| Formula | Symmetry | Case | Method | Defect formation enthalpy ΔH_f [eV] |
|---|---|---|---|---|
| In2GaAsSb2 | Pmn21 | neutral Sb-on-As antisite, 24-atom cell, from the pure elements | PET-OMat-S (machine-learned potential) | 0.31 |